Computed values

Q: What does PET-MAD corrected by r²SCAN, by classical dynamics at 300 K give for tetragonal NbGeSb (P4/nmm) (temperature: 1200)?
A: The coefficient of linear thermal expansion (CLTE) at 300 K from MD simulations using a DFT-corrected machine-learning potential is 10.0 ppm/K.